compound, symmetry, system, functional, remark, result
Ruddlesden-Popper Ba2SnO4, #139, "+1.6% uniaxial strain along [001], other dimensions held", optB88-vdW, -, strain energy Es 2.399 meV atom⁻¹; tension-positive uniaxial stress 2.695 GPa
hcp Cd, P63/mmc, +1.6% uniaxial strain along [0001], PET-OMat-S (machine-learned potential), -, strain energy Es 0.384 meV atom⁻¹; tension-positive uniaxial stress 0.338 GPa
InAl2PAs2, I-4m2, "+1.5% biaxial strain in the (001) plane, other dimensions held", GFN1-xTB (tight binding), -, strain energy Es 4.412 meV atom⁻¹; average in-plane stress (tensile positive) 1.953 GPa
low quartz (SiO2), -, +1.5% biaxial strain in the (0001) plane, PET-MAD-S 1.6 (machine-learned potential), -, strain energy Es 1.572 meV atom⁻¹; average in-plane stress (tensile positive) 1.315 GPa
Al1 Ga1 O3, #160, "+1.5% biaxial strain in the (0001) plane, other dimensions held", rev-vdW-DF2, -, strain energy Es 5.942 meV atom⁻¹; average in-plane stress (tensile positive) 6.391 GPa
cubic BAs, #216, +3.6% uniaxial strain along [111], DFT (LDA), -, strain energy Es 17.41 meV atom⁻¹; tension-positive uniaxial stress 11.38 GPa
ordered Ge0.75Si0.25, #156, -3% biaxial strain in the (0001) plane, PET-OMat-S+D3(BJ) (machine-learned potential), -, strain energy Es 23.01 meV atom⁻¹; average in-plane stress (tensile positive) -5.797 GPa
B1 N1, #42, -0.5% biaxial strain in the (010) plane, vdW-DF-cx, -, strain energy Es 1.581 meV atom⁻¹; average in-plane stress (tensile positive) -5.910 GPa
C, #166, -3% biaxial strain in the (0001) plane, GFN1-xTB (tight binding), -, strain energy Es 78.84 meV atom⁻¹; average in-plane stress (tensile positive) -51.71 GPa
β-H2CdO2, -, "+2% biaxial strain in the (0001) plane, other dimensions held", PBEsol+D3, -, strain energy Es 4.517 meV atom⁻¹; average in-plane stress (tensile positive) 3.788 GPa
InTe-II, -, -2% biaxial strain in the (111) plane, DFT-PBEsol, doubtful, strain energy Es 4.722 meV atom⁻¹
C1 Li2 N2, #139, +3.6% shear strain between [100] and [001], DFT-PBEsol, -, strain energy Es 0.287 meV atom⁻¹; σ_shear 0.242 GPa